DFT results

At the PBE0-D3(BJ)//ωB97X-D3(BJ) level, gaseous SeO2 (name: selenium dioxide) (remark: not checked against measurements) shows an IP_ad of 11.52 eV, a vertical electron affinity of 1.72 eV and a VDE (anion) of 2.16 eV.
At the r2SCAN-D4//ωB97X-D3(BJ) level, gaseous SiFCl2Br (name: bromodichlorofluorosilane) shows an IP_ad of 10.83 eV.
According to ωB97M-V//ωB97X-D3(BJ), gaseous RuI2(CO)3 (name: tricarbonyldiiodoruthenium) (remark: not checked against measurements) has an adiabatic ionisation potential (AIP) for forming the rearranged cation of 8.25 eV and an adiabatic EA of 2.89 eV.
According to PBE0-D3(BJ)//ωB97X-D3(BJ), gaseous Ni(NH3) (name: amminenickel) (remark: not checked against measurements; a ground state's spin is unsure) has an IP_ad of 5.83 eV and an adiabatic electron affinity (AEA) with the anion as a loose complex of fragments of 0.59 eV.
At the B2GP-PLYP-D3(BJ)//ωB97X-D3(BJ) level, gaseous RhFCl (name: chlorofluororhodium) (remark: not checked against measurements; a ground state's spin is unsure) shows an IP_ad of 10.44 eV.
According to B2GP-PLYP-D3(BJ)//ωB97X-D3(BJ), gaseous FeF3 (name: iron trifluoride) (remark: not checked against measurements) has an IP_ad of 13.21 eV, a vertical electron affinity of 3.16 eV, an adiabatic EA of 3.50 eV and a VDE (anion) of 3.93 eV.
According to B2GP-PLYP-D3(BJ)//ωB97X-D3(BJ), gaseous CoMe2 (name: dimethylcobalt) (remark: not checked against measurements; spin-contaminated) has an IP_ad of 7.80 eV, an adiabatic EA of 0.98 eV and a VDE (anion) of 0.83 eV.
According to CCSD(T)//ωB97X-D3(BJ), gaseous PClBr2 (name: dibromochlorophosphine) (remark: not checked against measurements) has an IP_ad of 9.49 eV, a vertical electron affinity of 0.13 eV, an adiabatic EA of 1.63 eV and a VDE (anion) of 3.64 eV.
According to B2GP-PLYP-D3(BJ)//ωB97X-D3(BJ), gaseous MoO2Cl(NEt2) (name: chloro(diethylamido)dioxomolybdenum) (remark: not checked against measurements; the ion is at best metastable) has an IP_ad of 8.81 eV.
According to r2SCAN-D4//ωB97X-D3(BJ), gaseous MoCl5(NHMe2) (name: pentachloro(dimethylamine)molybdenum) (remark: not checked against measurements; a ground state's spin is unsure) has an IP_ad of 8.24 eV.
According to r2SCAN-D4//ωB97X-D3(BJ), gaseous 1,4-C6H4(NH2)2 (name: 1,4-diaminobenzene) has an IP_ad of 6.43 eV.
At the ωB97M-V//ωB97X-D3(BJ) level, gaseous Sc(OMe) (name: methoxoscandium) (remark: not checked against measurements; unsure, as CCSD(T) disagrees) shows an IP_ad of 6.13 eV.
According to r2SCAN-D4//ωB97X-D3(BJ), gaseous CoBr2 (name: cobalt dibromide) (remark: not checked against measurements; a ground state's spin is unsure) has an IP_ad of 9.53 eV.
According to r2SCAN-D4//ωB97X-D3(BJ), gaseous MnBr(CO)4 (name: bromotetracarbonylmanganese) (remark: not checked against measurements) has an IP_ad of 9.16 eV, a vertical electron affinity of 2.26 eV, an adiabatic EA of 2.67 eV and a VDE (anion) of 2.82 eV.
At the B2GP-PLYP-D3(BJ)//ωB97X-D3(BJ) level, gaseous ReO2Cl3 (name: trichlorodioxorhenium) (remark: not checked against measurements) shows an IP_ad of 10.33 eV, a vertical electron affinity of 3.15 eV, an adiabatic EA of 3.67 eV and a VDE (anion) of 3.86 eV.
According to r2SCAN-D4//ωB97X-D3(BJ), gaseous SiFCl2 (name: dichlorofluorosilyl radical) has an IP_ad of 8.28 eV.
At the CCSD(T)//ωB97X-D3(BJ) level, gaseous ZrFCl2 (name: dichlorofluorozirconium) (remark: not checked against measurements) shows an IP_ad of 7.93 eV and a vertical electron affinity of 1.29 eV.
According to CCSD(T)//ωB97X-D3(BJ), gaseous GeO2 (name: germanium dioxide) (remark: not checked against measurements) has an IP_ad of 11.97 eV, a vertical electron affinity of 1.12 eV, an adiabatic EA of 2.03 eV and a VDE (anion) of 2.83 eV.
According to PBE0-D3(BJ)//ωB97X-D3(BJ), gaseous Se(NEtMe)(OH) (name: (ethylmethylamido)(hydroxo)selenium) (remark: not checked against measurements; the ion is at best metastable) has an IP_ad of 7.52 eV.
According to ωB97M-V//ωB97X-D3(BJ), gaseous AlCl3(PH3) (name: trichloro(phosphine)aluminium) (remark: not checked against measurements; DFT may falsely share the charge between the ion's pieces) has an AIE (cation is a loosely bound fragment complex) of 9.92 eV.
According to ωB97M-V//ωB97X-D3(BJ), gaseous CH3CICH3 (remark: not checked against measurements) has an IP_ad of 7.07 eV.
According to ωB97M-V//ωB97X-D3(BJ), gaseous PH(NHMe) (name: hydrido(methylamido)phosphorus) (remark: not checked against measurements) has an IP_ad of 6.90 eV.
At the ωB97M-V//ωB97X-D3(BJ) level, gaseous SiF3(PMe3) (name: trifluoro(trimethylphosphine)silicon) (remark: not checked against measurements) shows an IP_ad of 4.80 eV.
At the ωB97M-V//ωB97X-D3(BJ) level, gaseous HCl (name: hydrogen chloride) (remark: not checked against measurements) shows an IP_ad of 12.63 eV.